Computed values

PBE predicts that Cd2SeSO8 (space group Amm2) has a formation enthalpy of -1.11 eV atom⁻¹. SevenNet-0 (machine-learned potential) predicts that B8N4As3P (space group R3m) (remark: doubtful: it relaxed to a cell whose proportions differ from the given one's by over 8%) has a formation enthalpy of -0.09 eV atom⁻¹.